First-principles data

Task: estimate the rev-vdW-DF2 result for *CH3CH(CH3)CH3 → *CH3CH(CH2)CH3 + *H on the Al/Ni-terminated NiAl(110) facet (remark: this method missed its lab check).
Answer: activation barrier from the adsorbed reactant 1.39 eV and energy of the transition state relative to the gas-phase reactant 1.02 eV